Hf15Ru (space group Pm-3m)
functional: DFT-LDA
density of states within about 0.4 eV of the Fermi level: 1.379 states/eV per atom

YCu2As2 (space group P-3m1, no. 164)
functional: GGA-PBEsol
volume: 18.0 Å³/atom